First-principles data

compound	system	method	remark	⁷¹Ga quadrupolar coupling constant C_Q [MHz]	quadrupole asymmetry parameter η
a-InGaZnO$_4$ model prepared by cooling at 270 K/ps	Ga atom (bonded to 4 O; 3.69 Å from the defect) at an O vacancy holding one H (charge +1; as H on metal; the missing O was bonded to 2 In and 1 Ga; nearest metals Ga at 1.9 Å, In at 2.1 Å, In at 2.5 Å, Ga at 3.5 Å and In at 3.5 Å)	r2SCAN	such values missed their lab check; a learned potential made the glass	30.3	0.33